Calculated properties

| Crystal | Space group | Functional | Remark | Result | experimental value |
|---|---|---|---|---|---|
| LiCuBi2S6 | R3 | MACE-MPA-0 (machine-learned potential) | without LO-TO splitting | ω_max(Γ) 328 cm-1 | - |
| CoPt | Pm-3m, #221 | WC | - | computed band gap Eg 0.0 eV | CoPt (phase not stated): band gap = 0 eV (metallic, no gap) |